DFT results

Task: estimate the PET-MAD-S 1.6 (machine-learned potential) result for CsCl-type AlCo (+1.2% shear strain between [110] and [001]) (remark: without LO-TO splitting).
Answer: highest phonon wavenumber at q = 0 (without LO–TO splitting) 362 cm-1

Task: estimate the rev-vdW-DF2 result for hexagonal BaLiSb [P-6m2] (remark: without LO-TO splitting).
Answer: highest phonon wavenumber at q = 0 (without LO–TO splitting) 340 cm-1